H_i near the Si3N4/GaN interfaces (polar faces of GaN), 2.5 Å into GaN from interface 2, N face (000-1) of GaN against Si3N4, bonded to 1 N at charge +1 and to 2 Ga at charge -1; HSE06 hybrid DFT (remark: one site in one model; shallow levels aren't counted); lowest-energy charge state with the Fermi level at the GaN valence band edge: 1 e; thermodynamically stable charge state at E_F = E_CBM in GaN: -1 e
nitrogen vacancy near the Al2SiO5/GaN(0001) interface, 0.8 Å deep in GaN from interface 2, the N-polar (000-1) face of GaN in contact with Al2SiO5, coordinated by 3 Ga and 1 Si; HSE06 hybrid DFT (remark: one site in one model; shallow levels aren't counted; includes a wider rearrangement of the stack); lowest-energy charge state with the Fermi level at the GaN valence band edge: 3 e; thermodynamically stable charge state at E_F = E_CBM in GaN: 1 e